First-principles data

oxidative attack of aqueous HO2⁻ on the Si–Ge bond of the Si(GeH3)(OH)F–GeH3 cluster model of SiGe, microsolvated by 3 additional H2O, c(etchant) = 1 mol/L, oxidation in multiple steps / ωB97M-V/C-PCM//B3LYP-D4 (remark: this method missed its lab check; the change with temperature is unreliable; ωB97M-V's barriers for Ge and SiGe are far above those from measured etch rates) / log10(k_Eyring/s⁻¹) per bond at 80 °C with 1 mol/L etchant 6.5
breaking of the Si-N bond in a cluster model of SiCN, SiF3-N(CH3)SiH3, on reaction with OH⁻ in the aqueous phase, associative attack at 1 molar etchant, with 3 more water molecules included explicitly / PBE0-D3(BJ)/SMD//B3LYP-D4 (remark: this method missed its lab check; the change with temperature is unreliable; ωB97M-V's Si-N barriers are far below those from measured etch rates) / log10(k_Eyring/s⁻¹) per bond at 80 °C with 1 mol/L etchant 5.2
the aqueous cleavage of the Si-Ge bond of SiH2(GeH3)-GeH3 (a cluster model of SiGe) by F⁻, 2 further explicit waters, etchant at 1 mol/L, associative path / DLPNO-CCSD(T)/CBS//B3LYP-D4 plus ωB97M-V/SMD solvation (remark: this method missed its lab check; the change with temperature is unreliable; ωB97M-V's barriers for Ge and SiGe are far above those from measured etch rates) / log10(k_Eyring/s⁻¹) per bond at 80 °C with 1 mol/L etchant 0.9
Hf-N scission by HF2⁻ at an oxidized Hf nitride surface (aqueous, cluster model HfF3-NH2), 3 additional explicit H₂O, etchant at 1 mol L⁻¹, path starting with binding of the new group at the metal center / LC-ωPBE-D3(BJ)/SMD//B3LYP-D4 (remark: this method missed its lab check; the change with temperature is unreliable; the metal has fewer neighbors than in many solids, so may react far more easily than its film; the metal may hold too few waters; ωB97M-V's barriers on metals are below measured ones) / log10(k_Eyring/s⁻¹) per bond at 80 °C with 1 mol/L etchant 5.3
aqueous cleavage of the Si-H bond of Si-H at a corner of a ten-atom cage cut from silicon and capped with H, as on a (111) face (a cluster model of silicon) by water (helped by H3PO4), associative attack at 1 molar etchant, with 3 more water molecules included explicitly / PBE0-D3(BJ)/SMD//B3LYP-D4 (remark: this method missed its lab check; the change with temperature is unreliable) / log10(k_Eyring/s⁻¹) per bond at 80 °C with 1 mol/L etchant -9.9 / log10(k_Eyring/s⁻¹) per bond at 160 °C with 1 mol/L etchant -7.7
reaction of HF with In(OH)F(H2O)–NHIn(OH)2(H2O) (model compound for InN) that cleaves the In–N linkage in aqueous solution, 3 additional explicit H₂O, etchant at 1 mol L⁻¹, path starting with binding of the new group at the metal center / PBE0-D3(BJ)/SMD//B3LYP-D4 (remark: this method missed its lab check; the change with temperature is unreliable; the metal has fewer neighbors than in many solids, so may react far more easily than its film; the metal may hold too few waters; ωB97M-V's barriers on metals are below measured ones; forms with a further bridge, which can be much lower, were left out) / log10(k_Eyring/s⁻¹) per bond at 80 °C with 1 mol/L etchant 3.5
Si–C scission (cluster: Si(OH)3-CH3, model for: low-k OSG, etchant: aq. OH⁻), associative attack at 1 molar etchant, with 2 more water molecules included explicitly / PBE0-D3(BJ)/SMD//B3LYP-D4 (remark: this method missed its lab check; the change with temperature is unreliable; B3LYP-D4 and ωB97M-V disagree, so the saddle may be misplaced) / log10(k_Eyring/s⁻¹) per bond at 80 °C with 1 mol/L etchant -5.9
Si–O bond cleavage in Si(OH)3-OTi(OH)3 (titanium silicate cluster model) by OH⁻ in aqueous solution, associative attack at 1 molar etchant, with 3 more water molecules included explicitly / ωB97M-V/C-PCM//B3LYP-D4 (remark: this method missed its lab check; the change with temperature is unreliable; the metal has fewer neighbors than in many solids, so may react far more easily than its film; the metal may hold too few waters; forms with a further bridge, which can be much lower, were left out) / log10(k_Eyring/s⁻¹) per bond at 80 °C with 1 mol/L etchant 2.9
aqueous cleavage of the Si-O bond of Si(OH)2-O in the ring Si(OH)2O(SiH2O)4 (a cluster model of SiO2) by HO2⁻ (keeping its O-O bond), associative attack at 1 molar etchant, with 3 more water molecules included explicitly / LC-ωPBE-D3(BJ)/SMD//B3LYP-D4 (remark: this method missed its lab check; the change with temperature is unreliable) / log10(k_Eyring/s⁻¹) per bond at 80 °C with 1 mol/L etchant 4.0
reaction of SiH2(GeH3)–GeH3 (model compound for SiGe) with HF and the H3O⁺ ion that cleaves the Si–Ge linkage in water, microsolvated by 3 additional H2O, c(preassociated etchant) = 1 mol/L, associative path / PBE0-D3(BJ)/SMD//B3LYP-D4 (remark: this method missed its lab check; the change with temperature is unreliable; ωB97M-V's barriers for Ge and SiGe are far above those from measured etch rates) / log₁₀(k_TST/s⁻¹) per bond (80 °C, [preassociated etchant] = 1 M) -9.3
aqueous reaction of HCl with Ti(OH)3-NHTi(OH)3 (a model cluster for the oxidised surface of titanium nitride) that breaks the Ti–N bond, microsolvated by 3 additional H2O, c(preassociated etchant) = 1 mol/L, entering ligand first adds to the metal center / ωB97M-V/C-PCM//B3LYP-D4 (remark: this method missed its lab check; the change with temperature is unreliable; rough, as its top isn't a saddle; the metal has fewer neighbors than in many solids, so may react far more easily than its film; the metal may hold too few waters; ωB97M-V's barriers on metals are below measured ones; forms with a further bridge, which can be much lower, were left out) / log₁₀(k_TST/s⁻¹) per bond (80 °C, [preassociated etchant] = 1 M) 9.2
breaking of the Si-O bond in a cluster model of SiO2, Si(OSiH3)F2-OSiH3, on reaction with OH⁻ in the aqueous phase, with 1 more explicit water and 1 M etchant, adduct-forming associative path / PBE0-D3(BJ)/SMD//B3LYP-D4 (remark: this method missed its lab check; the change with temperature is unreliable; with so few waters the barrier may be far off) / log10(k_Eyring/s⁻¹) per bond at 80 °C with 1 mol/L etchant 4.0
reaction of F⁻ with the SiGe oxide cluster model Ge(OH)3-OSiH3 that breaks the Ge–O bond in aqueous solution, associative attack at 1 molar etchant, with 4 more water molecules included explicitly / ωB97M-V/C-PCM//B3LYP-D4 (remark: this method missed its lab check; the change with temperature is unreliable) / log10(k_Eyring/s⁻¹) per bond at 80 °C with 1 mol/L etchant 4.6
reaction of HF with InCl2(H2O)–OIn(OH)2(H2O) (model compound for In2O3) that cleaves the In–O linkage in aqueous solution, 3 additional explicit H₂O, etchant at 1 mol L⁻¹, path starting with binding of the new group at the metal center / LC-ωPBE-D3(BJ)/SMD//B3LYP-D4 (remark: this method missed its lab check; the change with temperature is unreliable; the metal has fewer neighbors than in many solids, so may react far more easily than its film; the metal may hold too few waters; ωB97M-V's barriers on metals are below measured ones; forms with a further bridge, which can be much lower, were left out) / log10(k_Eyring/s⁻¹) per bond at 80 °C with 1 mol/L etchant 7.8
germanium–germanium bond cleavage of GeH(GeH3)2–GeH3 by acid hydrolysis with H3O⁺ in water, modelling germanium, dissociative route in 1 M etchant with 3 extra explicit solvent waters / ωB97M-V/C-PCM//B3LYP-D4 (remark: this method missed its lab check; the change with temperature is unreliable; ωB97M-V's barriers for Ge and SiGe are far above those from measured etch rates) / log10(k_Eyring/s⁻¹) per bond at 80 °C with 1 mol/L etchant -19.7 / log10(k_Eyring/s⁻¹) per bond at 160 °C with 1 mol/L etchant -15.3
attack of aqueous F⁻, accompanied by NH4⁺, on SiCN (modeled by the Si(CH3)(OH)2-NHSiH3 cluster) with rupture of the Si–N bond, microsolvated by 3 additional H2O, c(preassociated etchant) = 1 mol/L, associative path / LC-ωPBE-D3(BJ)/SMD//B3LYP-D4 (remark: this method missed its lab check; the change with temperature is unreliable; ωB97M-V's Si-N barriers are far below those from measured etch rates) / log₁₀(k_TST/s⁻¹) per bond (80 °C, [preassociated etchant] = 1 M) 1.8
the aqueous oxidation of the Ge-H bond of GeH2(SiH3)-H (a cluster model of SiGe) by peracetic acid with HF, 3 further explicit waters, etchant at 1 mol/L, its parts already together, one-step oxidation / r²SCAN-D4/SMD//B3LYP-D4 (remark: this method missed its lab check; the change with temperature is unreliable; B3LYP-D4 and ωB97M-V disagree, so the saddle may be misplaced; ωB97M-V's barriers for Ge and SiGe are far above those from measured etch rates) / log₁₀(k_TST/s⁻¹) per bond (80 °C, [preassociated etchant] = 1 M) 1.6
aqueous cleavage of the B-O bond of BF2-OSi(OH)3 (a cluster model of borosilicate glass) by HO2⁻ (keeping its O-O bond), associative attack at 1 molar etchant, with 3 more water molecules included explicitly / ωB97M-V/C-PCM//B3LYP-D4 (remark: this method missed its lab check; the change with temperature is unreliable; rough, as its top isn't a saddle) / log10(k_Eyring/s⁻¹) per bond at 80 °C with 1 mol/L etchant -3.8
the aqueous cleavage of the Ge-Ge bond of Ge(OH)3-GeH3 (a cluster model of germanium) by HF2⁻, 3 further explicit waters, etchant at 1 mol/L, associative path / ωB97M-V/C-PCM//B3LYP-D4 (remark: this method missed its lab check; ωB97M-V's barriers for Ge and SiGe are far above those from measured etch rates) / log10(k_Eyring/s⁻¹) per bond at 25 °C with 1 mol/L etchant -8.7
the aqueous cleavage of the Si-N bond of Si(NH2)3-N(CH3)SiH3 (a cluster model of SiCN) by H3PO4, 3 further explicit waters, etchant at 1 mol/L, associative path / PBE0-D3(BJ)/SMD//B3LYP-D4 (remark: this method missed its lab check; the change with temperature is unreliable; probably overstates the barrier, as another protonated group would leave first; ωB97M-V's Si-N barriers are far below those from measured etch rates) / log10(k_Eyring/s⁻¹) per bond at 80 °C with 1 mol/L etchant 5.2 / log10(k_Eyring/s⁻¹) per bond at 160 °C with 1 mol/L etchant 6.5
OH⁻/N(CH3)4⁺ etching of the Ge-H bond of the Ge(SiH3)3-H cluster (model for SiGe) in water, 3 more waters included explicitly, 1 mol dm⁻³ etchant with its components already associated, proceeds directly with no adduct / ωB97M-V/C-PCM//B3LYP-D4 (remark: this method missed its lab check; the change with temperature is unreliable; rough, as its top isn't a saddle; ωB97M-V's barriers for Ge and SiGe are far above those from measured etch rates) / log₁₀(k_TST/s⁻¹) per bond (80 °C, [preassociated etchant] = 1 M) -6.3
reaction of HCl with Ga(OH)F(H2O)–NHGa(OH)2(H2O) (model compound for GaN) that cleaves the Ga–N linkage in aqueous solution, microsolvated by 3 additional H2O, c(preassociated etchant) = 1 mol/L, entering ligand first adds to the metal center / LC-ωPBE-D3(BJ)/SMD//B3LYP-D4 (remark: this method missed its lab check; the change with temperature is unreliable; the metal has fewer neighbors than in many solids, so may react far more easily than its film; the metal may hold too few waters; ωB97M-V's barriers on metals are below measured ones; forms with a further bridge, which can be much lower, were left out) / log₁₀(k_TST/s⁻¹) per bond (80 °C, [preassociated etchant] = 1 M) 3.7
hydrolysis of the Si–N bond in the silicon nitride cluster model SiF3-NHSiF3 by water in aqueous solution, associative mechanism, in pure water, 3 extra water molecules treated explicitly / PBE0-D3(BJ)/SMD//B3LYP-D4 (remark: this method missed its lab check; the change with temperature is unreliable; ωB97M-V's Si-N barriers are far below those from measured etch rates) / common logarithm of the transition-state theory (TST) rate per bond per second in pure water at 80 °C 7.7 / common logarithm of the transition-state theory (TST) rate per bond per second in pure water at 160 °C 7.2
the aqueous cleavage of the Hf-O bond of Hf(OH)3-OHf(OH)3 (a cluster model of HfO2) by H3PO4, 2 further explicit waters, etchant at 1 mol/L, a path on which the metal first binds the new group / PBE0-D3(BJ)/SMD//B3LYP-D4 (remark: this method missed its lab check; the change with temperature is unreliable; the metal has fewer neighbors than in many solids, so may react far more easily than its film; the metal may hold too few waters; ωB97M-V's barriers on metals are below measured ones; forms with a further bridge, which can be much lower, were left out) / log10(k_Eyring/s⁻¹) per bond at 80 °C with 1 mol/L etchant 6.3 / log10(k_Eyring/s⁻¹) per bond at 160 °C with 1 mol/L etchant 7.6